PBEsol ΔSCF on r2SCAN+rVV10 geometries run on hydroxylated (1̄11) face of monoclinic-phase HfO₂ bearing 2.3 terminal and 2.3 bridging OH groups per square nanometer, surface Hf atom (bonded to 6 O, and to Cl of the adsorbate; 1.9 Å below the adsorbate-free surface's top heavy atom; one of 2 alike) beside intact adsorbed BCl3, adsorbate coverage of 0.76 per nm² (remark: its lab check passed, but had no case like this; its calibration, in a metal, may not carry over; a bond of the surface opens; less sure for a transition metal in a compound) finished: BE(Hf 4f7/2) relative to E_vac of the surface prior to adsorption (single-line experimental calibration) = 21.04 eV
G0W0 from r2SCAN + r2SCAN relaxation energies run on cuprite cuprous oxide, interstitial Cl atom (Clᵢ) (remark: a lower state may be missing; spin-orbit coupling matters here, and is left out; the carriers probably lie mostly on the host's atoms; not converged with the cell's size; not checked against measurements) finished: (-/0) CTL above the VBM = 0.79 eV
a mean-field microkinetic model on optB88-vdW//rev-vdW-DF2 (worse than guessing on published processes) run on Mo growth on Mo(110) by thermal ALD with sequential exposures to MoO₂(acetylacetonate)2 and CH₃CH(CH₃)OH, doses: 10 Pa for 2 s then 100 Pa for 10 s, with 5 s purges, acac: acetylacetonate (remark: this model missed its lab check; the model has no sink for the precursor's carbon, so any that stays limits growth; no growth of Mo, with solid C favoured; that may be false, as this functional puts deposition too far uphill) finished: net Mo GPC at 100 °C = 0.00 atoms/nm², net Mo GPC at 200 °C = 0.00 atoms/nm², net Mo GPC at 300 °C = 0.00 atoms/nm²
HSE06 on r2SCAN geometries run on amorphous InGaO_x (In/Ga = 1/1), Ga atom (bonded to 4 O; 3.73 Å from the defect) at an O vacancy (charge +2; the missing O was bonded to 4 In; nearest metals In at 2.1 Å, In at 2.2 Å, In at 2.5 Å, In at 2.7 Å and Ga at 3.7 Å) (remark: such values missed their lab check; a learned potential made the glass) finished: ⁷¹Ga quadrupole coupling constant (C_Q) = -7.3 MHz
transition-state theory on ωB97M(2)//PBE0-D3(BJ) run on gas-phase reaction In(OMe)3 + H2S → In(OMe)2(SH) + MeOH (remark: not checked against measurements; the reactants first form a complex; the barrier from the reactants' complex may be much higher) finished: log10 of the rate per molecule in s⁻¹ at a co-reactant partial pressure of 100 Pa and 300 °C = 6.1, log10 of the rate per molecule in s⁻¹ at a co-reactant partial pressure of 100 Pa and 400 °C = 5.6
RPBE run on Pt2Si (I4/mmm), Cl on Pt's site (remark: not checked against measurements) finished: E_f − E_f,min for Cl sites, Pt-rich limit bounded by zero native defect formation energy = 0.83 eV, E_f − E_f,min for Cl sites, Si-rich limit bounded by zero native defect formation energy = 0.00 eV, formation energy relative to the most stable Cl site, at the midpoint of the chemical potential range = 0.00 eV
rev-vdW-DF2 run on the reaction SiHCl2* → SiHCl* + Cl* on Cu(111) finished: length of the breaking Cl-Si bond in the transition state = 2.87 Å, magnitude of the imaginary vibrational wavenumber at the saddle point, slab kept rigid = 40 1/cm, net charge on the adsorbate at the saddle point (Bader partitioning) = -0.30 e, ZPE correction to the forward barrier = -0.02 eV
HSE06 on r2SCAN+rVV10 geometries run on (Mg, Zr) co-doped layered hexagonal AlN with 25% Mg and 25% Zr on the cation sites, layers held flat, fully relaxed, single Al₂₄Mg₁₂Zr₁₂N₄₈ SQS (remark: not checked against measurements) finished: ΔEv relative to wurtzite (anion alignment) = 0.32 eV, CBM relative to wurtzite CBM (aligned at the anions) = -0.54 eV